DFT results

## O at an interstitial site in amorphous InGaZnO₄ formed by cooling at 270 K/ps, where the defect of charge 0 is a peroxide species, first O coordinated to Ga at 1.95 Å and Zn at 2.02 Å, second to Zn at 1.95 Å and In at 2.15 Å
HISS results
remark: a learned potential made the glass; not checked against measurements, and a related check on crystals missed; a single hole may be bound too weakly; one site in one model
correlation energy U: -0.76 eV